At the optB86b-vdW level, an antiparallel bilayer of HfSe2 sliding from AbC AcB to AbC BaC stacking (at +2% biaxial strain, sites lettered from the bottom, anions in capitals) (remark: not checked against measurements) shows an a (fixed at the monolayer value for the given strain) of 3.803 angstrom, a change in the vacuum-to-vacuum electric potential difference, top minus bottom of -127.0 mV, a switchable 2D polarisation (half the magnitude of the change in vertical dipole per unit area) of 0.562 pC/m, a 2D elastic stiffness c11 (single layer) of 64.6 N/m and a 2D elastic stiffness c12 (single layer) of 9.5 N/m.

According to r2SCAN, the Σ5 (310)[001] symmetric tilt grain boundary in bcc Mo (pulled along its normal at 0 K with the lateral lattice held, 26-site bicrystal 3.2 Å across at its narrowest with boundaries 13 Å apart, 450 eV cutoff, strain counted from the clean bicrystal's length) has a distance between the Mo-Mo neighbours that the load stretches most (at the highest stress) of 2.97 Å, a radius of the largest void, to the nearest nucleus (at the highest stress) of 2.2 Å and a largest lateral slip between neighbouring atoms (at the highest stress) of 0.1 Å.

According to r²SCAN+rVV10, w-AlN:In with In at 8.33% of cation sites, filling adjacent (0001) cation layers successively (variable-cell relaxation to zero stress, Al44In4N48 supercell, single-domain state) has a clamped-ion contribution to the piezoelectric constant e33 of -0.48 C m⁻², an e33 − e33^(0), with e33^(0) the clamped-ion term of 1.89 C m⁻² and a clamped-ion component C33 of the elastic tensor of 464 GPa.

At the HSE06-D3//r²SCAN+rVV10 level, acetic acid adsorbed on amorphous Al2O3 with 7.2 OH per nm² (molecular adsorption, coverage 0.90 nm⁻²) (remark: not checked against measurements; one small patch, and a learned potential made the glass; the surface is metastable, as it has a lower form) shows an adsorption energy (negative if bound) of -1.33 eV.

According to r²SCAN+rVV10, the Au adatom on free-standing penta-PdS2 monolayer (remark: not checked against measurements) has an E^f[D^0] with fcc Au as the Au reservoir of 2.32 eV.

According to DD-r²SCAN, a vacancy of O in HfO2 (space group Pca21) (on the O site with 4 Hf neighbours at a mean 2.18 Å, net spin 1 μB at charge +1 and 0 μB at charge 0, in a metastable form at charge +1) (remark: such values missed their lab check) has a vertical photoluminescence energy for electron capture at charge +1 of 1.51 eV, a Franck-Condon photoionization energy for electron release from charge 0 of 3.61 eV, a vertical photoluminescence energy for hole capture at charge 0 of 3.27 eV and a vertical absorption energy for exciting a valence band electron to the defect at charge +1 of 5.37 eV.

According to r²SCAN+rVV10, cobalt cluster (n = 2) on a monolayer WSe2 support (before reaction with the surface) (remark: this method missed its lab check; an atom lies within the surface; rests on an intact structure that is metastable against reacting with the surface; the flat form isn't level) has an energy of the heaped or upright form less the flat-lying form of 0.43 eV.

According to RPBE on rescaled r²SCAN geometries, F at a vacancy trap on the Os sublattice of OsAl intermetallic (space group Pm-3m) (F in 2-fold Al coordination) (remark: not checked against measurements) has a binding energy of interstitial fluorine to the vacancy excluding ZPE (positive for attraction) of 3.16 eV and a F–vacancy binding energy (relative to interstitial F, positive for attraction, with r2SCAN ZPE correction) of 3.18 eV.

According to RPBE, the Ru(0001)/Ti(0001) coincidence interface with a solute Mo atom (interfacial solute density of one atom per 1.01 nm², 16:13 surface cells in coincidence at 13.9°, titanium layer strained by 2.2% and 2.2%) (remark: the same calculation in r2SCAN missed its lab check; an idealized interface, with no sites tried inside the Ti; the conductor would break within itself first) has a Rice-Wang embrittlement energy per solute atom, signed negative for embrittlers and positive for cohesion enhancers, solute ending up on the Ti fracture surface of 1.85 eV.

According to r²SCAN+rVV10, HfCl4 adsorbed on a full inhibitor layer of butyl(dimethylamino)dimethylsilane (bound by SiMe2(nBu)(NMe2) + H* → SiC6H15* + C2H7N; 2.1 per nm²) on amorphous SiO2 with 4.1 OH per nm² (1.45 nm² cell) (remark: not checked against measurements; one patch of a glass that a learned potential made; the slab has a lower form) has an E_ads of the molecule (negative = bound) of -0.80 eV.

According to PBE0-D3(BJ), the gas-phase reaction InEt3 + NH3 → InEt2(NH2) + C2H6 (remark: not checked against measurements) has a reaction enthalpy ΔHr at T = 298 K of -52.0 kJ/mol and a ΔS of reaction at T = 298 K and p = 1 bar of -5 J/(mol K).

At the ωB97X-D3(BJ) level, the gas-phase silylation Rh(C2H4)2(acac) + SiH4 → Rh(C2H4)2(SiH3) + Hacac (Hacac: acetylacetone (enol), acac: acetylacetonate) shows a S(TS) − ΣS(isolated starting reactants) at 298 K and 1 bar for step 2 of 2 on the singlet path of -113.0 J/(mol K) and a change in zero-point energy from the free reactants to the transition state of step 2 of 2 on the singlet surface of -5.6 kJ/mol.